According to PBEsol, Bi2TaSbO8 in Cm (+1.5% biaxial strain in the (010) plane, other dimensions held) has a theoretical smallest direct gap of 3.175 eV.
According to CHGNet 0.3.0 (machine-learned potential), Li2TiMoO6 in P4/mmm has a lowest optical phonon at the zone centre (negative if imaginary) of -252.9 cm⁻¹.
At the PET-OMat-S (machine-learned potential) level, cubic perovskite lanthanum aluminate (+2% biaxial strain in the (001) plane) shows an energy relative to the unstrained cell of 9.063 meV/atom and a mean in-plane stress, positive in tension of 6.358 GPa.
According to WC, FeTlCs2F6 in #225 has a magnetic moment of 0.50 μB per atom.
According to WC, ordered Hf0.25Zr0.25Ti0.5O2 in #8 has a theoretical band gap of 2.88 eV.
According to MACE-MPA-0+D3(BJ) (machine-learned potential), InGaS2 in R3m (-1% biaxial strain in the (0001) plane) has a volume of 23.8 Å³ per atom.
At the r²SCAN level, ordered Hg0.5Mg0.5S in #123 shows a density of states within about 0.2 eV of the Fermi level of 0.184 states/eV per atom and a mean Fermi velocity of 5.416 10⁵ m/s.
At the HSE06@PBE level, MgSiN2 (magnesium silicon nitride) in #160 shows a theoretical band gap of 2.85 eV. Measurements on MgSiN2 (Pna21) find a band gap of 5.6 eV (X-ray emission and absorption).